Computed values

Q: What does r2SCAN+rVV10 give for the reaction Ta-N + HBr → Ta-Br + H-N of one molecule with one Ta-N bond in amorphous phase of Ta3N5 (for cleavage of one 1.94 Å bond chosen for its low final-state energy, with attack on Ta bound to 5 N and the leaving N bridging 3 Ta at 100° and 102° to the cleaved bond) (remark: a learned potential made the glass; the molecule falls apart with no barrier; the attacked bond doesn't fully break)?
A: The calculated Γ-point band gap of the product supercell is 1.66 eV.

Task: estimate the PBEsol result for randomly distributed substitutional Mg on Ru sites in elemental ruthenium [P63/mmc] (3.1 defects per 100 lattice sites).
Answer: density of states at the Fermi level 0.82 states/(eV atom)

Task: estimate the r2SCAN result for interstitial H near the interface of Al2O3 on Ge(001) (2.2 Å into the amorphous Al2O3 from interface 2, the lower (001) face of Ge against Al2O3, bonded to 1 O at charge +1, bonded to 1 O at charge -1, Fermi level at the VBM of Ge, against H2 molecules) (remark: one site in one model; not checked against measurements).
Answer: formation energy, charge state +1 -0.76 eV

Q: What does CCSD(T)//ωB97X-D3(BJ) give for the gas-phase dissociative electron attachment e⁻ + TaF4(NHMe) → TaF4 + NHMe⁻ (remark: not checked against measurements)?
A: The thermodynamic threshold (T = 0 K) is 3.63 eV.

Task: estimate the r2SCAN+rVV10 result for a wurtzite ZnO(0001) film sandwiched between O-terminated IrO2(101) electrodes under short-circuit conditions (8 cation planes thick, rutile IrO2 strained to fit the film, abrupt single-domain model, planes counted from the interface that the polarization points away from) (remark: not checked against measurements).
Answer: out-of-plane polar cation–anion displacement in cation layer 7 0.60 angstrom and out-of-plane polar cation–anion displacement in cation layer 8 0.61 angstrom

Q: What does r2SCAN give for a Zn atom (neighbours O at 1.89, 2.02, 2.06 and 2.15 Å; nearest metal Ga at 2.80 Å; 2.44 Å from the defect) at interstitial H (charge +1; as a hydroxyl; nearest metals Zn at 2.4 Å, Zn at 2.5 Å, Zn at 2.5 Å, Ga at 3.0 Å and Zn at 3.0 Å) in amorphous Ga-Zn-O with Ga:Zn = 1:1 (remark: not checked against measurements; a learned potential made the glass; without the cell's charged background, about 0.2 eV higher per unit of positive charge; with the core hole its sign may differ)?
A: The initial-state Zn 1s core-level shift (CLS) from the mean Zn binding energy in the defect-free film is 0.43 eV and the initial-state contribution to the Zn 1s binding energy shift, referenced to the same atom with no defect present is 0.52 eV.

Q: What does r2SCAN molecular dynamics give for the recoil ejection of F from the surface of rearranged form of fluorinated wurtzite ZnO(10-10), with F (single trajectory, topmost F bonded to 2 Zn atoms of the slab and given 6.042 eV of kinetic energy along the outward normal, 1.34 nm² supercell, T = 0 K)?
A: The force pulling the F atom back toward the surface at 7.07 fs is 2.91 eV/Å, the force pulling the F atom back toward the surface at 15.2 fs is 2.74 eV/Å, the force pulling the F atom back toward the surface at 23.36 fs is 2.02 eV/Å, the force pulling the F atom back toward the surface at 35.31 fs is 1.09 eV/Å and the force pulling the F atom back toward the surface at 49.54 fs is 0.54 eV/Å.

Q: What does HSE06 on r2SCAN geometries give for CdTe (F-43m) with Cl on 6.25% of the Te sites (9.0×10²⁰ cm⁻³) (periodic array of neutral dopants, at the undoped r2SCAN+rVV10 lattice, no spin-orbit coupling) (remark: not checked against measurements; the mass is rough, as the band is strongly mixed)?
A: The v_doped/v_undoped (band velocity at the Fermi surface, supercell folding corrected) is 0.97.